| formula | space group | theory | remark | formation energy [eV per atom] |
|---|---|---|---|---|
| tetragonal Co2Ga2Ir2RuZn | P4mm, #99 | rVV10 | doubtful: it includes the strain energy of another functional's geometry | -0.1 |